Computed values

TM predicts that triclinic C20H20F6O4PS12 (space group P-1) (ε_[010] = +1.5%, uniaxial) has a calculated band gap of 0.00 eV.
HSE12 predicts that Hf2N2Se (space group P63/mmc) has a calculated band gap of 1.70 eV.